Computed values

Formula  Space group  Functional  Remark  Result  experiment
Os3As4Te2  Pnnm, orthorhombic  r²SCAN+rVV10  -  density 10.99 g/cm³; energy above competing phases 85 meV/atom; cohesive energy 4.98 eV/atom  -
Ca3B2O4F4  C2, monoclinic  r²SCAN+rVV10  -  energy of formation -3.51 eV per atom  -
FeScO3  R3m, rhombohedral  r²SCAN+U  -  net moment 0.00 μB per atom  -
cubic potassium hexabromorhenate  Fm-3m, cubic  GGA-PBE  -  energy of formation -0.99 eV per atom  formation enthalpy -1036 kJ/mol, or -1.193 eV/atom (single crystal, 298 K)
PtTiF6  R-3, rhombohedral  r²SCAN  -  net moment 0.00 μB per atom  -
ScIr3B4  P63/m, hexagonal  GGA-PBE  -  density 12.70 g/cm³; energy above competing phases -69 meV/atom; cohesive energy 6.97 eV/atom; states at Fermi level 0.12 per eV per atom  -
Tl2SnF6  Fm-3m, cubic  r²SCAN+U  -  density 6.51 g/cm³  -
AgAuF8  C2/m, monoclinic  GGA-PBE  -  net moment 0.00 μB per atom  -
Li2FeAuAs2  P-4m2, tetragonal  r²SCAN  -  largest atomic moment 3.32 μB; magnetisation 0.00 T; lead of parallel spins over the best other order -334 meV per magnetic atom  -
TlInSnS4  P2/m, monoclinic  r²SCAN+rVV10  -  energy of formation -0.63 eV per atom  -
Sr2CaP2  P3m1  LAK  -  volume 30.8 Å³ per atom  -
zinc-blende CoO  F-43m  GGA-PBE  -  net moment 0.00 μB per atom  -
DyB3O6 (dysprosium metaborate)  C2/c, monoclinic  r²SCAN+rVV10  4f moments left out  net moment 0.00 μB per atom  -
Cs2LiFeO4  I-4m2, tetragonal  r²SCAN  -  volume 17.9 Å³ per atom  -
Fe2O3 (iron(III) oxide)  Pna21, orthorhombic  r²SCAN+U+rVV10  -  density 5.01 g/cm³; energy above competing phases 41 meV/atom  Fe2O3 (hexagonal, R-3c): density 5.24 g/cm³
K3AlH6  P21/c  HSE  -  calculated least direct gap 4.03 eV; density 1.62 g/cm³; energy above competing phases 13 meV/atom  -
YHf4Ga4As  Pmmn, orthorhombic  r²SCAN  -  volume 19.7 Å³ per atom  -
UIr2BeSi  P4/nmm  r²SCAN  -  volume 15.8 Å³ per atom  -
MnPt(CN)2  Cmcm, orthorhombic  r²SCAN  -  density 6.83 g/cm³; energy above competing phases 296 meV/atom; cohesive energy 5.58 eV/atom; states at Fermi level 0.08 per eV per atom  -
Ba2Ga3PbH3  P3m1, trigonal  r²SCAN  -  calculated band gap 0.00 eV  -
BaAg5  P6/mmm  r²SCAN  -  net moment 0.00 μB per atom  -
Ag2HgO2  C2/m, monoclinic  HSE  -  calculated band gap 1.52 eV  -
Na2S·5H2O  Cmcm, orthorhombic  r²SCAN+rVV10  -  net moment 0.00 μB per atom  -
YMnGa  P-62m, hexagonal  r²SCAN  the magnetic order is undecided  largest atomic moment 4.02 μB; magnetisation 0.00 T; size of the spin polarisation at Fermi level 0.0 %; lead of parallel spins over the best other order -191 meV per magnetic atom  -
CaPtSb  Pnma  r²SCAN+rVV10  -  energy of formation -1.08 eV per atom  -
LiGaSn  F-43m, cubic  GGA-PBE  -  volume 22.6 Å³ per atom  -
CsNa2Lu3F12  P3, trigonal  GGA-PBE  -  energy of formation -3.51 eV per atom  -
Li2ZrV2O5  P-1, triclinic  r²SCAN  -  density 4.95 g/cm³; cohesive energy 5.93 eV/atom  -
Na3AsSe3  P213  r²SCAN+rVV10  -  density 3.70 g/cm³; energy above competing phases -43 meV/atom; cohesive energy 3.03 eV/atom  -
Tl3MnFeS4  P1, triclinic  r²SCAN  -  lead of parallel spins over the best other order -406 meV per magnetic atom  -
NbPdP8  P-1, triclinic  r²SCAN  -  bulk modulus 93 GPa  -
Ba3HgSn2  Pmn21, orthorhombic  r²SCAN+rVV10  -  density 6.11 g/cm³; energy above competing phases 116 meV/atom; cohesive energy 3.08 eV/atom  -